Simulation summary

Sc4Se3Tl (P6_3/mmc, No. 194) by PBEsol → shear modulus 41 GPa, Young's modulus of elasticity 105 GPa
AuGeTe (Pmn2_1, No. 31) by r2SCAN+D4 → net magnetization 0.00 Bohr magnetons per atom
ordered Ga0.5Al0.5Sb (P-4m2, No. 115) by r2SCAN+rVV10 → formation energy per atom -0.21 eV/atom
SSb2Te2 (R-3m, No. 166) by r2SCAN+rVV10 → lattice thermal conductivity κ_a at 300 K from r2SCAN BTE calculations 2.10 W/(m·K), BTE-calculated b-direction phonon thermal conductivity κ_ph at 300 K in r2SCAN 2.10 W/(m·K), c-axis lattice thermal conductivity at 300 K from the Boltzmann transport equation with r2SCAN 0.54 W/(m·K), phonon MFP at 50% of cumulative κ_L at 300 K from the Boltzmann transport equation with r2SCAN 16.0 nm, average LTC at 300 K excluding isotope scattering, from r2SCAN Boltzmann transport calculations 1.59 W/(m·K), four-phonon scattering rate of heat-carrying phonons normalized to their total rate at 300 K (Boltzmann equation, r2SCAN functional) 14.0 %
Al4O15Sr6Y2 (C2, No. 5) by r2SCANh → calculated direct band gap 5.74 eV, crystallographic density D_x 4.53 g/cc, energy relative to competing phases -12 meV per atom
InN2Ti(01-12) slab (R-3m, No. 166) by PBEsol → surface formation energy 0.45 J m-2
Be2CuGaTe4 (I-4, No. 82), temperature: 600, bands: hse06, carriers: holes, doping: 19 by r2SCAN's bands fitted to HSE06's (with spin-orbit coupling) → E_CBM − E_VBM of the bands used (HSE06+SOC) 1.38 eV
AsGaS3(150) slab (Cmc2_1, No. 36) by r2SCAN+rVV10 (remark: perhaps lowered by a distortion) → surface formation energy 0.28 J m-2
Ca2P3Pt7Sc(114) slab (I-4m2, No. 119) by r2SCAN → vacuum work function 4.46 eV
CaPtO3 (Cmcm) by r2SCAN, averaged at 300 K, over all directions → mean hole effective mass m_h* 2.54 m₀
SrFe4Sb12 (Im-3), no spin by r2SCAN → shear modulus 52 GPa, Young's modulus of elasticity 131 GPa
Ge2Mn3Ni7 (I4/mmm, No. 139) by phonons alone in PBEsol, with the spins held in order, at 300 K → electron-phonon resistivity ρ_e-ph at T = 300 K 21.46 μΩ-cm, phonon-limited electron MFP at 300 K 8.5 nm
MgAl2O4 spinel (Fd-3m), temperature: 300 by r2SCAN → maximum over directions of the r2SCAN lattice thermal conductivity (LTC) at 300 K 35.79 W/(m·K), average LTC at 300 K excluding isotope scattering, from r2SCAN Boltzmann transport calculations 36.24 W/(m·K), four-phonon scattering rate of heat-carrying phonons normalized to their total rate at 300 K (Boltzmann equation, r2SCAN functional) 2.7 %, phonon MFP at 50% of cumulative κ_L at 300 K from the Boltzmann transport equation with r2SCAN 87.1 nm, lattice thermal conductivity κ_a at 300 K from r2SCAN BTE calculations 35.79 W/(m·K), BTE-calculated b-direction phonon thermal conductivity κ_ph at 300 K in r2SCAN 35.79 W/(m·K) [experiment: thermal conductivity = 15 W/(m K) (ceramic)]
ordered Mg0.5Zn0.5S (P-4m2, No. 115) by Boltzmann equation in r2SCAN+rVV10 → wave-like tunneling fraction of the lattice thermal conductivity at 300 K from the Boltzmann transport equation with r2SCAN 0.54 %, lattice thermal conductivity anisotropy κ_max/κ_min at 300 K (dispersion-corrected r2SCAN) 1.24, lowest directional κ_L at 300 K (r2SCAN+vdW) 15.45 W/(m·K), mean relative phonon linewidth at 300 K (dispersion-corrected r2SCAN) 1.0 %, average κ_L at 300 K (BTE, r2SCAN) 17.94 W/(m·K)
Co2In4Sc3 (P-6, No. 174) by r2SCAN → formation energy per atom -0.40 eV/atom
B2VW (Amm2, No. 38) by r2SCAN → bulk modulus B 327 GPa
H4TaV4 (I4/m, No. 87) by r2SCAN+rVV10 → bulk modulus B 208 GPa
PbS2 (P-3m1), (01-11) surface by r2SCAN+rVV10 → surface formation energy 0.25 J m-2
ThMn2Si2 (I4/mmm) by r2SCAN+DMFT at 600 K with a fixed double counting → DMFT-calculated visible light transmission (VLT) through a 10 nm metal layer 26 %, paramagnetic gap from the DMFT optics calculation 0.0 eV, optical spectral weight ratio SW_DMFT/SW_band (0.5 eV cutoff) 58 %, DMFT absorption coefficient at 5000 nm 19.6 per μm, reflectivity at 5000 nm (DMFT) 77 %, solar-weighted absorptance of a smooth, flat surface from dynamical mean-field theory 47.5 %
CORb (I4/mmm, No. 139) by r2SCAN → net magnetization 0.00 Bohr magnetons per atom
CaSn2O5 (Pbam) by r2SCAN with independent particles and HSE06's gap, at long wavelengths → long-wavelength birefringence in the independent-particle approximation 0.066, long-wavelength refractive index (IPA) 1.87
ZnAlAsS (Pmn21) by r2SCANh → calculated E_gap 2.29 eV
ordered ZnTe0.5S0.5(112) slab (P-4m2, No. 115) by r2SCAN+rVV10 → surface formation energy 0.44 J m-2
Zn2SnSe4 (I-4) by r2SCAN → formation energy per atom -0.65 eV/atom